First-principles data

Formula, Space group, Functional, Volume per atom [A^3/atom]
V2Tl, I4/mmm, HSE06, 16
SrCa2LaNi, P4/mmm, PBEsol, 35
Ti6SeO5, P-62m, r²SCAN, 11
MgCdCu2, Fm-3m, HSE06, 16